Simulation summary

With DFT (PBEsol), we obtain for a (112̄0) slab of LaYP₂ (space group R3̄m) (10.2 Å thin film) a surface energy γ of 1.5 J/m^2.

With LAK, we obtain for NaLiRu₂O₄ (space group Fdd2) a N(E) within ~0.4 eV of E_F of 0.457 states/eV per atom.

Calculations on a phosphorus dopant on a selenium site (PSe) (site 6 of 6) in WMo₃Se₆Te₂ (space group Cm) (1 out of 12) with SevenNet-0+D3(BJ) (machine-learned potential) yield a ΔE_sub of 0.6 eV.

With DFT-LDA, we obtain for a (110) slab of AgInSn₃ (space group C2/m) (12.7 Å thin film) a N(E) within ~0.2 eV of E_F of 0.405 states/eV per atom.